Calculated properties

crystal  space group  system  method  remark  result
cubic spinel cadmium indate  -  -  r2SCAN meta-GGA  -  theoretical band gap 1.57 eV
BiLa₁₄Mg  P4/mmm  neutral interstitial La (Laᵢ), pure-element reservoirs, 32-atom supercell  r2SCAN meta-GGA  -  defect formation energy 0.83 eV
Ag₃YLa₂Mg₃  Amm2  -  PET-OMat-S (machine-learned potential)  -  transverse speed of sound in a polycrystal 1.545 km/s; elastic Debye temperature 176.2 K
Hg₈S₆TeSe  Pm  -  HSE12  doubtful: it includes the strain energy of another functional's geometry  energy of mixing from Hg4S3Se and Hg4S3Te in the Pmn21 structure 1.882 meV/atom
RhTaSi  Pnma  Nb incorporated on the Ta sublattice (Nb_{Ta}), substituted fraction x = 1/8  HISS  doubtful: the average over energy may be far from the value at the Fermi level itself, and can even change the other way  density of states within about 0.4 eV of the Fermi level 0.171 states/eV per atom
In₃Sc₃Y₂N₈  Cmm2  P incorporated on the N sublattice (P_{N}) (next to 1 In, 3 Sc and 2 Y), substituted fraction x = 1/16  HSE06 hybrid DFT  -  theoretical widest gap near the Fermi level 1.987 eV; theoretical gap between filled and empty levels 1.987 eV
AlZn₂Ba (11-20) surface  R3m  8.7 Å thick  r²SCAN+D4  doubtful  density of states within about 0.2 eV of the Fermi level 0.413 states/eV per atom
In4Ga4Se7Te  Pm  -  HSE06+D3(BJ)  doubtful: it includes the strain energy of another functional's geometry  energy of formation -0.57 eV per atom
Bi₄Ir₄TeS₃  R3  -  r2SCAN meta-GGA  -  hole mass (harmonic mean over directions) 0.353 m_e; energy of mixing from IrBiTe and IrBiS in the P213 structure 46.56 meV/atom
Cr5Ir  P4/mmm  neutral Cr vacancy (14-fold site), 24-atom cell  PBEsol+DMFT  -  largest lasting moment of a d shell in the paramagnet 0.432 μB; largest instantaneous moment of a d shell 2.034 μB
Pd₆Pt₂Mn  C2/m  -  MACE-MPA-0 (machine-learned potential)  not the ground state  shear modulus (Hill average) 58.65 GPa; Young's modulus (Hill average) 157.8 GPa; highest zone-centre vibration of the computed cell 195.7 cm⁻¹; Poisson's ratio (Hill average) 0.345; longitudinal speed of sound in a polycrystal 4.360 km/s; transverse speed of sound in a polycrystal 2.122 km/s
InAu₂Zr₃  P4/mmm  -  r²SCAN+SOC  doubtful: it includes the strain energy of another functional's geometry  energy of formation -0.53 eV per atom